{"compound": "ordered PbS0.25Te0.75", "space_group": "P4/mmm", "method": "HSE06", "V/N [Å³/atom]": 32.7}